Computed values

Calculations on solid Mn2(C8H19N2)2(NEt2)2 (C8H19N2 has SMILES CC[N-]C(C)(C)CN(C)C) (molecular crystal, space group P-1, 2 formula units per primitive cell) with rev-vdW-DF2 (remark: the crystal's bond lengths may be wrong, to judge by measurements) yield a mean Mn-N bond length of 2.103 Å, a mean bridged Mn-Mn distance of 2.528 Å, a shortest intermolecular H-H contact of 2.07 Å, a shortest intermolecular C-H contact of 2.70 Å and a shortest intermolecular C-C contact of 3.62 Å.